Relaxed structures from a DFT study of these cases:
- an N vacancy with added H near the interface of h-BN on monolayer WSe2
- an N vacancy near the interface of h-BN on monolayer WSe2

They can include metastable forms and reference structures, such as a clean host or a free molecule. Learned potentials proposed many of the starting structures, and made any amorphous part.

A periodic cell (B84HN83Se32W16, charge +1, net moment 1 μB), relaxed in r2SCAN+rVV10:
216
Lattice="13.1978 0 0 0 11.4296 0 0 0 16.7688" pbc="T T T"
Se 1.129 1.086 1.573
Se 4.427 1.085 1.575
Se 7.724 1.084 1.572
Se 11.026 1.086 1.573
Se 2.775 3.94 1.574
Se 6.073 3.944 1.573
Se 9.372 3.939 1.571
Se 12.676 3.943 1.572
Se 1.131 6.801 1.57
Se 4.426 6.801 1.573
Se 7.725 6.801 1.571
Se 11.026 6.801 1.567
Se 2.778 9.661 1.574
Se 6.073 9.656 1.574
Se 9.372 9.663 1.569
Se 12.676 9.66 1.568
W 2.778 0.134 3.24
W 6.076 0.131 3.24
W 9.376 0.136 3.238
W 12.677 0.133 3.238
W 1.127 2.99 3.239
W 4.426 2.99 3.24
W 7.722 2.988 3.237
W 11.027 2.99 3.237
W 2.778 5.847 3.238
W 6.076 5.849 3.238
W 9.375 5.847 3.234
W 12.68 5.849 3.233
W 1.128 8.706 3.236
W 4.426 8.704 3.239
W 7.726 8.706 3.238
W 11.025 8.712 3.229
Se 1.127 1.086 4.904
Se 4.427 1.085 4.905
Se 7.725 1.085 4.904
Se 11.027 1.086 4.903
Se 2.774 3.942 4.904
Se 6.074 3.944 4.903
Se 9.37 3.939 4.896
Se 12.676 3.947 4.902
Se 1.128 6.802 4.901
Se 4.426 6.8 4.904
Se 7.727 6.799 4.901
Se 11.028 6.807 4.883
Se 2.776 9.658 4.903
Se 6.074 9.655 4.904
Se 9.377 9.66 4.9
Se 12.673 9.656 4.899
H 10.371 5.022 7.338
B 10.717 6.045 7.916
N 12.097 6.234 8.201
N 9.743 7.042 8.201
B 13.025 5.149 8.322
B 8.339 6.765 8.312
B 12.574 7.596 8.31
B 10.213 8.405 8.324
N 11.623 8.672 8.319
B 0.777 0.232 8.377
B 7.362 0.211 8.383
N 2.186 0.503 8.37
N 8.781 0.481 8.396
B 5.004 1.036 8.368
B 11.621 1.026 8.393
N 6.423 1.304 8.379
N 13.02 1.325 8.386
B 9.243 1.819 8.427
B 2.65 1.863 8.366
N 4.067 2.133 8.373
N 10.65 2.121 8.435
B 0.289 2.681 8.396
B 6.877 2.656 8.408
N 8.317 2.919 8.432
N 1.697 2.956 8.367
B 4.539 3.49 8.393
N 5.965 3.758 8.421
N 12.509 3.793 8.433
B 2.184 4.312 8.37
N 3.601 4.579 8.381
B 6.44 5.113 8.402
N 1.237 5.399 8.353
N 7.898 5.382 8.406
B 4.081 5.936 8.371
N 5.507 6.201 8.372
B 1.722 6.761 8.357
N 3.137 7.024 8.366
B 5.967 7.567 8.368
N 7.386 7.834 8.36
N 0.783 7.854 8.37
B 3.606 8.387 8.379
N 5.023 8.652 8.365
B 1.254 9.214 8.388
B 7.849 9.2 8.379
N 2.665 9.478 8.403
N 9.262 9.474 8.404
B 5.486 10.015 8.366
B 12.096 10.029 8.36
N 0.308 10.304 8.378
N 6.902 10.284 8.376
B 3.13 10.838 8.379
B 9.732 10.828 8.397
N 4.544 11.106 8.364
N 11.143 11.111 8.378
B 11.165 3.409 8.505
B 8.713 4.247 8.489
N 0.769 0.227 11.638
N 7.367 0.227 11.642
B 2.183 0.499 11.645
B 8.781 0.497 11.647
N 5.011 1.044 11.645
N 11.61 1.043 11.637
B 13.025 1.315 11.643
N 2.654 1.86 11.641
N 9.253 1.859 11.637
B 4.068 2.132 11.648
B 10.667 2.13 11.64
N 0.298 2.676 11.631
N 6.897 2.676 11.642
B 1.713 2.949 11.64
B 8.309 2.947 11.642
N 4.54 3.493 11.642
N 11.139 3.492 11.611
B 5.953 3.765 11.647
B 12.555 3.765 11.627
N 2.183 4.309 11.632
N 8.781 4.309 11.612
B 3.597 4.582 11.642
B 10.196 4.583 11.613
N 6.425 5.126 11.633
N 13.024 5.125 11.611
B 1.241 5.398 11.628
B 7.837 5.399 11.628
N 4.068 5.942 11.636
N 10.667 5.941 11.595
B 5.481 6.215 11.639
B 12.082 6.215 11.608
N 1.712 6.758 11.625
N 8.31 6.758 11.612
B 3.126 7.031 11.637
B 9.725 7.031 11.609
N 5.953 7.575 11.632
N 12.552 7.574 11.607
B 0.769 7.847 11.625
B 7.367 7.847 11.629
N 3.597 8.391 11.636
N 10.196 8.39 11.609
B 5.01 8.664 11.64
B 11.61 8.663 11.618
N 1.24 9.207 11.63
N 7.839 9.207 11.628
B 2.654 9.48 11.64
B 9.252 9.479 11.629
N 5.482 10.024 11.639
N 12.081 10.023 11.627
B 0.298 10.296 11.637
B 6.895 10.295 11.642
N 3.125 10.841 11.64
N 9.724 10.84 11.634
B 4.539 11.112 11.646
B 11.138 11.111 11.64
B 6.424 1.314 11.65
B 0.77 0.224 14.903
B 7.369 0.224 14.905
N 2.184 0.495 14.907
N 8.783 0.496 14.903
B 5.011 1.04 14.909
B 11.61 1.04 14.902
N 6.425 1.312 14.907
N 13.024 1.312 14.902
B 2.655 1.856 14.911
B 9.254 1.856 14.906
N 4.069 2.13 14.903
N 10.668 2.13 14.893
B 0.298 2.673 14.893
B 6.896 2.673 14.896
N 1.712 2.945 14.91
N 8.311 2.945 14.906
B 4.54 3.49 14.89
B 11.14 3.49 14.88
N 5.954 3.761 14.871
N 12.553 3.761 14.862
B 2.184 4.306 14.905
B 8.783 4.306 14.898
N 3.598 4.579 14.896
N 10.197 4.579 14.882
B 6.426 5.121 14.891
B 13.025 5.121 14.884
N 1.241 5.394 14.899
N 7.84 5.394 14.897
B 4.069 5.939 14.903
B 10.668 5.939 14.89
N 5.484 6.21 14.903
N 12.083 6.21 14.89
B 1.712 6.755 14.9
B 8.311 6.755 14.896
N 3.126 7.027 14.902
N 9.725 7.027 14.89
B 5.954 7.571 14.907
B 12.554 7.571 14.898
N 0.769 7.844 14.892
N 7.368 7.844 14.894
B 3.597 8.388 14.896
B 10.196 8.388 14.886
N 5.011 8.66 14.911
N 11.61 8.66 14.9
B 1.242 9.205 14.884
B 7.84 9.205 14.884
N 2.655 9.476 14.871
N 9.254 9.476 14.864
B 5.483 10.02 14.908
B 12.083 10.021 14.9
N 0.299 10.293 14.892
N 6.898 10.293 14.896
B 3.126 10.836 14.896
B 9.725 10.836 14.89
N 4.541 11.109 14.909
N 11.139 11.109 14.901

A periodic cell (B84HN83Se32W16, charge +2), relaxed in r2SCAN+rVV10:
216
Lattice="13.1978 0 0 0 11.4296 0 0 0 16.7688" pbc="T T T"
Se 1.703 2.14 1.576
Se 5 2.138 1.575
Se 8.303 2.144 1.58
Se 11.602 2.142 1.58
Se 0.052 4.991 1.58
Se 3.355 4.994 1.577
Se 6.651 4.99 1.577
Se 9.956 4.992 1.584
Se 1.702 7.849 1.575
Se 5.002 7.852 1.574
Se 8.302 7.852 1.585
Se 11.605 7.854 1.576
Se 0.058 10.711 1.575
Se 3.353 10.707 1.574
Se 6.655 10.714 1.573
Se 9.955 10.714 1.572
W 0.057 1.187 3.243
W 3.352 1.183 3.241
W 6.651 1.188 3.242
W 9.954 1.187 3.244
W 1.706 4.042 3.244
W 5.003 4.039 3.244
W 8.301 4.046 3.25
W 0.056 6.898 3.244
W 3.353 6.9 3.242
W 6.641 6.891 3.242
W 9.964 6.897 3.242
W 1.706 9.754 3.24
W 5.007 9.757 3.24
W 8.307 9.772 3.239
W 11.605 9.761 3.24
W 11.604 4.042 3.252
Se 1.706 2.137 4.907
Se 4.997 2.135 4.907
Se 8.3 2.138 4.907
Se 11.604 2.134 4.909
Se 0.06 4.994 4.911
Se 3.355 4.995 4.907
Se 6.644 4.99 4.911
Se 9.952 4.995 4.92
Se 1.704 7.853 4.907
Se 4.997 7.856 4.907
Se 8.3 7.857 4.88
Se 11.61 7.859 4.906
Se 0.06 10.71 4.904
Se 3.353 10.706 4.905
Se 6.653 10.714 4.904
Se 9.956 10.713 4.906
H 9.042 7.517 6.975
N 9.109 7.491 8.043
N 10.044 2.685 8.341
B 10.551 3.994 8.347
B 10.059 6.326 8.3
B 7.638 7.274 8.334
B 9.601 8.944 8.293
N 10.988 9.171 8.348
N 8.642 9.986 8.329
N 3.927 0.199 8.376
N 10.523 0.209 8.366
B 0.157 0.736 8.387
B 6.754 0.746 8.383
N 1.565 1.009 8.374
N 8.173 1.021 8.367
B 4.399 1.56 8.375
B 11.004 1.567 8.362
N 5.826 1.842 8.381
N 12.406 1.831 8.378
B 2.039 2.368 8.369
B 8.64 2.37 8.355
N 3.454 2.646 8.368
B 6.287 3.201 8.376
B 12.885 3.178 8.37
N 1.089 3.461 8.371
N 7.738 3.496 8.364
B 3.921 4.003 8.388
N 5.348 4.28 8.383
N 11.918 4.287 8.362
B 1.57 4.816 8.393
B 8.169 4.833 8.379
N 2.98 5.091 8.412
B 5.799 5.631 8.402
B 12.425 5.628 8.382
N 0.617 5.906 8.39
N 7.258 5.912 8.395
B 3.447 6.45 8.408
N 4.873 6.722 8.404
N 11.413 6.676 8.361
B 1.093 7.268 8.383
N 2.505 7.539 8.394
B 5.32 8.088 8.392
B 11.921 8.075 8.35
N 0.128 8.342 8.363
N 6.751 8.36 8.366
B 2.973 8.902 8.379
N 4.392 9.176 8.382
B 0.615 9.713 8.375
B 7.218 9.732 8.358
N 2.028 9.986 8.365
B 4.863 10.54 8.386
B 11.47 10.55 8.38
N 6.285 10.813 8.393
N 12.874 10.806 8.399
B 2.509 11.35 8.37
B 9.115 11.363 8.357
N 10.026 6.456 11.529
B 3.899 0.198 11.649
B 10.498 0.197 11.618
N 0.129 0.742 11.631
N 6.728 0.741 11.624
B 1.544 1.014 11.647
B 8.14 1.012 11.622
N 4.371 1.558 11.642
N 10.969 1.557 11.609
B 5.783 1.829 11.641
B 12.385 1.829 11.629
N 2.014 2.375 11.642
N 8.613 2.374 11.6
B 10.027 2.644 11.607
N 6.257 3.191 11.624
N 12.855 3.191 11.616
B 1.073 3.463 11.64
B 7.668 3.46 11.613
N 3.9 4.008 11.642
N 10.498 4.007 11.57
B 5.312 4.279 11.64
B 11.915 4.278 11.603
N 1.543 4.824 11.633
N 8.142 4.823 11.573
B 2.958 5.096 11.649
B 9.555 5.093 11.573
N 5.786 5.64 11.62
N 12.384 5.64 11.586
B 0.603 5.913 11.627
B 7.196 5.912 11.603
N 3.429 6.457 11.641
B 4.841 6.729 11.64
B 11.444 6.729 11.58
N 1.072 7.273 11.625
N 7.67 7.273 11.571
B 2.487 7.546 11.646
B 9.083 7.546 11.575
N 5.314 8.089 11.626
N 11.912 8.089 11.586
B 0.131 8.362 11.624
B 6.725 8.363 11.615
N 2.957 8.906 11.642
N 9.555 8.905 11.568
B 4.37 9.179 11.645
B 10.971 9.179 11.598
N 0.6 9.722 11.63
N 7.199 9.722 11.606
B 2.015 9.995 11.647
B 8.611 9.995 11.605
N 4.842 10.539 11.637
N 11.441 10.537 11.608
B 6.254 10.811 11.634
B 12.857 10.811 11.633
N 2.486 11.355 11.644
N 9.084 11.354 11.605
B 3.428 2.646 11.651
N 9.559 5.094 14.845
N 3.904 0.196 14.902
N 10.503 0.196 14.88
B 0.133 0.739 14.884
B 6.731 0.739 14.88
N 1.547 1.011 14.901
N 8.146 1.011 14.883
B 4.375 1.556 14.903
B 10.975 1.556 14.885
N 5.79 1.828 14.887
N 12.389 1.828 14.881
B 2.018 2.372 14.91
B 8.617 2.372 14.89
N 3.432 2.645 14.912
N 10.031 2.645 14.886
B 6.26 3.188 14.9
B 12.859 3.188 14.898
N 1.075 3.461 14.905
N 7.674 3.462 14.889
B 3.902 4.005 14.902
B 10.502 4.005 14.878
N 5.317 4.277 14.908
N 11.916 4.277 14.892
B 1.547 4.822 14.893
B 8.145 4.822 14.873
N 2.96 5.094 14.876
B 5.788 5.638 14.897
B 12.388 5.638 14.888
N 0.604 5.911 14.889
N 7.203 5.911 14.876
B 3.432 6.454 14.887
B 10.031 6.454 14.86
N 4.846 6.726 14.893
N 11.445 6.726 14.871
B 1.076 7.271 14.895
B 7.674 7.271 14.878
N 2.49 7.543 14.89
N 9.089 7.543 14.859
B 5.317 8.087 14.901
B 11.916 8.087 14.887
N 0.132 8.36 14.897
N 6.731 8.36 14.891
B 2.961 8.903 14.909
B 9.56 8.904 14.883
N 4.375 9.176 14.907
N 10.973 9.176 14.884
B 0.603 9.72 14.896
B 7.202 9.721 14.886
N 2.017 9.992 14.915
N 8.617 9.992 14.89
B 4.846 10.537 14.894
B 11.445 10.537 14.879
N 6.26 10.809 14.868
N 12.858 10.809 14.868
B 2.489 11.353 14.91
B 9.089 11.353 14.888

A periodic cell (B84HN83Se32W16, charge +2), relaxed in r2SCAN+rVV10:
216
Lattice="13.1978 0 0 0 11.4296 0 0 0 16.7688" pbc="T T T"
Se 1.467 1.898 1.575
Se 4.768 1.893 1.575
Se 8.065 1.903 1.581
Se 11.365 1.897 1.582
Se 3.121 4.749 1.574
Se 9.716 4.748 1.583
Se 13.016 4.747 1.574
Se 6.42 4.751 1.578
Se 1.47 7.609 1.569
Se 4.767 7.612 1.572
Se 8.064 7.61 1.575
Se 11.363 7.615 1.584
Se 3.119 10.468 1.572
Se 6.42 10.467 1.576
Se 9.718 10.474 1.575
Se 13.017 10.47 1.574
W 3.118 0.943 3.24
W 6.417 0.943 3.243
W 9.714 0.946 3.246
W 13.019 0.944 3.244
W 1.472 3.8 3.241
W 4.769 3.797 3.242
W 11.369 3.801 3.249
W 3.12 6.657 3.238
W 6.415 6.659 3.242
W 9.706 6.653 3.243
W 13.027 6.651 3.235
W 1.47 9.514 3.238
W 4.768 9.515 3.238
W 8.071 9.516 3.242
W 11.369 9.532 3.243
W 8.066 3.803 3.252
Se 1.471 1.898 4.906
Se 4.764 1.892 4.906
Se 8.061 1.896 4.911
Se 11.367 1.892 4.91
Se 3.121 4.752 4.904
Se 6.411 4.755 4.908
Se 9.717 4.753 4.921
Se 13.024 4.752 4.907
Se 1.472 7.609 4.901
Se 4.764 7.615 4.903
Se 8.059 7.613 4.906
Se 11.37 7.609 4.879
Se 3.119 10.467 4.903
Se 6.416 10.465 4.904
Se 9.715 10.472 4.909
Se 13.025 10.47 4.907
H 11.449 6.849 6.986
N 11.47 6.769 8.055
N 7.772 3.56 8.348
B 12.493 5.684 8.294
N 0.665 5.986 8.341
B 10.009 6.436 8.332
B 1.148 7.352 8.346
B 11.987 8.213 8.323
B 2.556 0.002 8.379
N 3.971 0.274 8.365
N 10.564 0.29 8.381
B 0.2 0.82 8.404
B 6.797 0.816 8.385
N 1.608 1.089 8.393
N 8.218 1.089 8.385
B 4.442 1.635 8.364
B 11.04 1.65 8.382
N 5.866 1.913 8.368
N 12.445 1.915 8.394
B 2.082 2.446 8.377
B 8.678 2.441 8.368
N 3.495 2.722 8.367
N 10.082 2.773 8.371
B 6.323 3.271 8.36
B 12.924 3.258 8.382
N 1.129 3.542 8.372
B 3.965 4.077 8.381
B 10.567 4.092 8.368
N 5.387 4.353 8.37
N 11.95 4.377 8.365
B 1.621 4.89 8.379
B 8.178 4.902 8.36
N 3.024 5.169 8.401
B 5.843 5.706 8.377
N 7.288 5.983 8.371
B 3.497 6.528 8.387
N 4.915 6.798 8.385
B 7.717 7.351 8.382
N 2.551 7.618 8.367
N 9.162 7.551 8.375
B 5.375 8.162 8.372
N 0.184 8.431 8.352
N 6.799 8.431 8.376
B 3.025 8.983 8.366
B 9.627 8.964 8.368
N 4.44 9.251 8.361
N 11.033 9.252 8.364
B 0.669 9.808 8.388
B 7.267 9.797 8.385
N 8.69 10.047 8.378
N 2.078 10.068 8.377
B 4.912 10.614 8.373
B 11.51 10.634 8.393
N 6.331 10.885 8.396
N 12.918 10.89 8.412
B 9.157 11.423 8.382
N 10.108 6.52 11.529
B 3.979 0.263 11.648
B 10.578 0.261 11.632
N 0.208 0.806 11.635
N 6.808 0.806 11.631
B 1.624 1.079 11.647
B 8.22 1.077 11.633
N 4.451 1.623 11.64
N 11.049 1.622 11.62
B 5.864 1.894 11.64
B 12.465 1.893 11.635
N 2.094 2.44 11.638
N 8.693 2.439 11.608
B 3.509 2.711 11.645
B 10.106 2.708 11.614
N 6.337 3.256 11.621
N 12.935 3.256 11.614
B 1.154 3.527 11.634
B 7.748 3.525 11.614
N 3.98 4.072 11.633
N 10.579 4.071 11.572
B 5.393 4.344 11.634
B 11.995 4.342 11.599
N 1.623 4.889 11.619
N 8.222 4.888 11.575
B 3.039 5.161 11.637
B 9.635 5.158 11.574
N 5.866 5.705 11.616
N 12.465 5.704 11.569
B 0.684 5.977 11.611
B 7.277 5.977 11.604
N 3.509 6.522 11.629
B 4.922 6.794 11.634
B 11.524 6.794 11.576
N 1.152 7.338 11.608
N 7.751 7.337 11.586
B 2.568 7.611 11.634
B 9.162 7.611 11.582
N 5.394 8.154 11.627
N 11.993 8.153 11.574
B 0.212 8.427 11.614
B 6.806 8.428 11.624
N 3.037 8.971 11.634
N 9.636 8.969 11.589
B 4.451 9.244 11.642
B 11.05 9.244 11.606
N 0.68 9.787 11.624
N 7.279 9.786 11.621
B 2.096 10.06 11.642
B 8.691 10.059 11.623
N 4.922 10.603 11.638
N 11.521 10.602 11.618
B 6.335 10.876 11.64
B 12.936 10.875 11.636
N 2.565 11.42 11.642
N 9.164 11.419 11.623
N 9.638 5.159 14.847
N 3.982 0.26 14.91
N 10.581 0.26 14.895
B 0.212 0.804 14.883
B 6.81 0.804 14.884
N 1.625 1.075 14.889
N 8.224 1.075 14.88
B 4.453 1.621 14.908
B 11.053 1.621 14.895
N 5.868 1.893 14.897
N 12.467 1.893 14.889
B 2.096 2.436 14.905
B 8.695 2.436 14.893
N 3.51 2.709 14.908
N 10.109 2.709 14.888
B 6.338 3.253 14.901
B 12.938 3.253 14.896
N 1.154 3.526 14.906
N 7.753 3.526 14.897
B 3.981 4.07 14.893
B 10.58 4.07 14.873
N 5.395 4.341 14.894
N 11.994 4.341 14.877
B 1.626 4.886 14.892
B 8.224 4.886 14.881
N 3.039 5.159 14.87
B 5.867 5.702 14.89
B 12.466 5.702 14.878
N 0.682 5.975 14.89
N 7.281 5.975 14.887
B 3.511 6.518 14.881
B 10.109 6.519 14.86
N 4.925 6.79 14.881
N 11.524 6.79 14.859
B 1.154 7.336 14.894
B 7.752 7.336 14.887
N 2.568 7.607 14.891
N 9.167 7.607 14.871
B 5.395 8.151 14.899
B 11.995 8.151 14.884
N 0.21 8.424 14.89
N 6.809 8.424 14.894
B 3.039 8.968 14.905
B 9.638 8.968 14.888
N 4.453 9.24 14.911
N 11.052 9.24 14.892
B 0.682 9.785 14.887
B 7.28 9.785 14.886
N 2.095 10.056 14.899
N 8.695 10.056 14.887
B 4.925 10.601 14.901
B 11.524 10.602 14.889
N 6.338 10.873 14.872
N 12.937 10.873 14.868
B 2.568 11.417 14.903
B 9.167 11.417 14.89

A periodic cell (B84HN83Se32W16, charge +2), relaxed in r2SCAN+rVV10:
216
Lattice="13.1978 0 0 0 11.4296 0 0 0 16.7688" pbc="T T T"
Se 1.585 2.429 1.576
Se 4.882 2.43 1.573
Se 8.188 2.429 1.576
Se 11.484 2.432 1.58
Se 3.232 5.287 1.574
Se 6.534 5.283 1.584
Se 9.839 5.289 1.584
Se 13.128 5.281 1.581
Se 1.583 8.142 1.575
Se 4.884 8.147 1.57
Se 8.191 8.148 1.575
Se 11.485 8.143 1.581
Se 3.231 11 1.573
Se 6.535 11.006 1.575
Se 9.834 11 1.577
Se 13.132 11.004 1.577
W 3.235 1.474 3.241
W 6.534 1.481 3.241
W 9.835 1.475 3.244
W 13.136 1.477 3.244
W 1.586 4.333 3.244
W 4.873 4.328 3.242
W 8.195 4.328 3.244
W 3.237 7.192 3.239
W 6.536 7.204 3.235
W 9.836 7.194 3.25
W 13.135 7.189 3.245
W 1.584 10.048 3.24
W 11.485 10.05 3.244
W 4.884 10.051 3.238
W 8.185 10.053 3.242
W 11.484 4.332 3.252
Se 1.588 2.427 4.907
Se 4.88 2.425 4.907
Se 8.185 2.423 4.908
Se 11.486 2.424 4.91
Se 3.231 5.291 4.907
Se 6.534 5.291 4.881
Se 9.835 5.288 4.921
Se 13.136 5.284 4.911
Se 1.587 8.145 4.906
Se 4.883 8.148 4.902
Se 11.49 8.146 4.91
Se 8.183 8.151 4.907
Se 3.231 10.998 4.904
Se 6.531 11.006 4.903
Se 9.833 10.999 4.908
Se 13.136 11.002 4.907
H 7.232 5.746 6.984
N 7.291 5.802 8.05
N 11.912 4.194 8.347
B 8.312 4.701 8.328
B 5.782 5.528 8.32
B 7.717 7.231 8.292
B 5.345 8 8.347
N 6.77 8.266 8.344
N 3.947 0.107 8.381
N 10.54 0.103 8.393
B 0.172 0.637 8.376
B 6.77 0.649 8.392
N 1.581 0.915 8.362
N 8.189 0.92 8.384
B 4.416 1.468 8.378
B 11.022 1.454 8.379
N 12.421 1.733 8.367
N 5.846 1.755 8.377
B 2.047 2.274 8.369
B 8.662 2.258 8.386
N 3.466 2.551 8.376
N 10.06 2.565 8.374
B 6.312 3.107 8.367
B 12.887 3.085 8.36
N 1.096 3.367 8.373
N 7.769 3.41 8.375
B 3.926 3.905 8.39
B 10.548 3.878 8.36
N 5.362 4.185 8.363
B 1.575 4.721 8.391
N 2.993 4.995 8.406
B 12.427 5.539 8.366
N 0.627 5.81 8.384
B 3.457 6.354 8.384
B 10.057 6.357 8.365
N 4.892 6.625 8.35
N 11.441 6.593 8.366
B 1.106 7.172 8.375
N 2.522 7.442 8.373
N 9.12 7.414 8.364
B 11.94 7.986 8.373
N 0.152 8.25 8.368
B 2.992 8.807 8.365
B 9.605 8.814 8.383
N 4.412 9.08 8.368
N 11.005 9.072 8.39
B 0.635 9.618 8.375
B 7.241 9.641 8.385
N 2.051 9.893 8.359
N 8.657 9.89 8.378
B 4.882 10.447 8.388
B 11.486 10.441 8.398
N 6.3 10.72 8.408
N 12.892 10.708 8.398
B 2.527 11.257 8.365
B 9.133 11.255 8.385
N 8.184 4.749 11.528
B 3.941 0.122 11.643
B 10.541 0.121 11.637
N 0.171 0.666 11.638
N 6.77 0.666 11.621
B 1.585 0.938 11.646
B 8.183 0.936 11.624
N 4.413 1.483 11.63
N 11.011 1.482 11.619
B 5.825 1.753 11.625
B 12.427 1.754 11.636
N 2.057 2.299 11.636
N 8.655 2.299 11.587
B 3.47 2.57 11.637
B 10.07 2.569 11.606
N 6.299 3.115 11.589
N 12.898 3.115 11.621
B 1.115 3.387 11.638
B 7.711 3.384 11.582
N 3.943 3.932 11.617
N 10.541 3.932 11.574
B 5.354 4.203 11.604
B 11.958 4.203 11.614
N 1.586 4.748 11.628
B 2.999 5.021 11.632
B 9.601 5.02 11.573
N 5.827 5.565 11.572
N 12.426 5.564 11.607
B 0.645 5.837 11.633
B 7.239 5.838 11.574
N 3.471 6.381 11.619
N 10.07 6.381 11.57
B 4.882 6.655 11.611
B 11.487 6.654 11.614
N 1.114 7.197 11.632
N 7.712 7.197 11.567
B 2.528 7.471 11.638
B 9.127 7.471 11.598
N 5.356 8.014 11.607
N 11.955 8.013 11.623
B 0.173 8.287 11.641
B 6.767 8.288 11.61
N 2.999 8.83 11.634
N 9.597 8.829 11.612
B 4.411 9.104 11.634
B 11.013 9.103 11.635
N 0.642 9.646 11.64
N 7.241 9.646 11.617
B 2.056 9.919 11.646
B 8.654 9.919 11.63
N 4.884 10.463 11.631
N 11.483 10.462 11.635
B 6.296 10.735 11.635
B 12.898 10.735 11.647
N 2.528 11.28 11.64
N 9.126 11.279 11.625
N 9.601 5.015 14.846
N 3.945 0.118 14.889
N 10.544 0.118 14.884
B 0.174 0.66 14.897
B 6.773 0.66 14.884
N 1.588 0.933 14.909
N 8.187 0.933 14.892
B 4.416 1.477 14.897
B 11.015 1.477 14.893
N 5.831 1.749 14.89
N 12.43 1.749 14.899
B 2.059 2.294 14.905
B 8.658 2.294 14.887
N 3.473 2.566 14.901
N 10.072 2.566 14.887
B 6.301 3.11 14.89
B 12.9 3.11 14.902
N 1.116 3.383 14.894
N 7.715 3.383 14.871
B 3.944 3.927 14.889
B 10.543 3.927 14.881
N 5.358 4.199 14.892
N 11.957 4.199 14.898
B 1.588 4.743 14.883
B 8.187 4.743 14.86
N 3.002 5.015 14.866
B 5.83 5.559 14.884
B 12.43 5.56 14.896
N 0.646 5.832 14.886
N 7.245 5.832 14.86
B 3.473 6.375 14.886
B 10.072 6.375 14.874
N 4.887 6.647 14.889
N 11.486 6.648 14.891
B 1.117 7.192 14.9
B 7.716 7.193 14.879
N 2.531 7.464 14.899
N 9.13 7.464 14.879
B 5.358 8.009 14.892
B 11.957 8.009 14.899
N 0.173 8.281 14.905
N 6.772 8.281 14.887
B 3.002 8.825 14.907
B 9.601 8.825 14.895
N 4.416 9.098 14.891
N 11.014 9.098 14.89
B 0.645 9.642 14.902
B 7.244 9.642 14.887
N 2.059 9.914 14.915
N 8.658 9.914 14.899
B 4.887 10.458 14.882
B 11.487 10.458 14.884
N 6.301 10.73 14.865
N 12.9 10.729 14.876
B 2.531 11.274 14.908
B 9.13 11.275 14.896
